Calculated properties

methylated a-SiO2 (SiOCH model) with 2.8 Si-CH3 and 1.4 OH per nm², reaction C5H10F3OSi* + H* → C5H11F3OSi at a full inhibitor layer of (dimethylamino)dimethyl(3,3,3-trifluoropropyl)silane (bound by SiMe2(C2H4CF3)(NMe2) + H* → SiC5H10F3* + C2H7N; 0.7 per nm²), A = 1.45 nm² per cell by r2SCAN+rVV10 (remark: this method missed its lab check on layers' densities and losses; a higher saddle may lie on the way; from a constrained structure, not a true saddle; one patch of a glass that a learned potential made; the saddle may be that of another motion; the slab may have a lower form) => activation energy barrier 6.16 eV